Simulation summary

According to DFT (r2SCAN), NbCo₂Cu (No. 225) has a ΔHf of 0.04 eV/atom.